Computed values

| compound | space group | case | method | remark | result |
|---|---|---|---|---|---|
| CaTi2O4 | Cmcm, orthorhombic | bismuth substituting for calcium (BiCa), substitution level 1/6 | DFT-r2SCAN | - | unit cell dimension a 3.095 Å; length of lattice vector b 9.695 Å; lattice parameter c 10.10 Å; mean dopant–neighbour distance over the 6 closest atoms 2.378 Å; change in average atomic volume 1.346 % |
| Co4Zn(100) | I4/m, tetragonal | slab thickness = 8.3 Å | PBEsol+DMFT | - | largest persistent d-electron local moment in the paramagnet 1.590 Bohr magnetons; largest instantaneous d-shell magnetic moment 1.856 Bohr magnetons; quasi-particle mass in units of the bare band mass 3.482 |
| Li2HOCl | P4mm, tetragonal | - | r²SCAN+D3(BJ) | - | unit cell dimension a 3.874 Å; ρ 1.989 g/cm³; mean nearest-neighbour distance 1.667 Å; average layer-to-layer distance 3.691 Å |
| In6N5As | Cm, monoclinic | - | DFT-r2SCAN | - | calculated ε(lowest unoccupied) − ε(highest occupied) 0.000 eV |
| WMo2Cr | P4/mmm, tetragonal | - | WC | doubtful: it includes the strain energy of another functional's geometry | ΔHf 0.06 eV per atom |
| Au2Ga2Sb | P63/mmc | neutral Sb-on-Au antisite, 30-atom cell, from the pure elements | DFT (LDA) | doubtful: it includes the strain energy of another functional's geometry | ΔEf 0.62 eV |
| Pd2Cu7(11-20) | P-31m, trigonal | slab thickness = 6.8 Å | r²SCAN+SOC | doubtful: it includes the strain energy of another functional's geometry | γ_surf 1.72 J/m² |
| CuAu-type NiPt | - | cadmium substituting for platinum (CdPt), dopant: Cd, 6.25% | DFT-PBEsol | - | electronic density of states near the Fermi level (within about 0.4 eV) 1.502 states/eV per atom |